First-principles data

Within r2SCAN, hexagonal RbScBr3 in P63/mmc is found to have a mean atomic volume of 31.8 Å³/atom.

Measurements on HgO (montroydite, Pnma) find a band gap of 1.9 eV. Within HSE06, orthorhombic HgO in Cmcm is found to have a calculated band gap Eg of 3.04 eV.

Experimentally, Ag2Te (P21/c) has a formation enthalpy of -37.2 kJ/mol, or -0.129 eV/atom (298 K). Ag2Te in Pn-3m was studied in PBE, where its E_form equals 0.06 eV/atom.

monoclinic Cs2NaTaS4 in C2/c was studied in HSE06, where its calculated minimum direct band gap equals 3.88 eV.

Within r2SCAN0, cubic CsNaSiF6 in F-43m is found to have a mean atomic volume of 16.1 Å³/atom.

Within a learned potential, on a structure that the potential relaxed and DFT didn't, LaCo2Ni3 in P6/mmm is found to have a MLIP-relaxed volume (no DFT relaxation) of 14.27 Å³/atom, an E_f (MLIP energy and geometry, not DFT-relaxed) of -0.116 eV/atom and a ΔE_MLIP vs. competing phases (MLIP-relaxed, not DFT-relaxed) of 88 meV/atom.

Within DD-r2SCANH with spin-orbit coupling, trigonal ordered Sr0.5Ca0.5Cu2S2 in P-3m1 is found to have a calculated band gap Eg of 2.46 eV.

YCoRuSi2 in I-4m2 was studied in r2SCAN, where its volumetric mass density equals 6.52 g cm⁻³, its ΔE vs. competing phases equals 5 meV/atom, its cohesion energy equals 5.76 eV/atom and its density of states at the Fermi level equals 0.37 per eV per atom.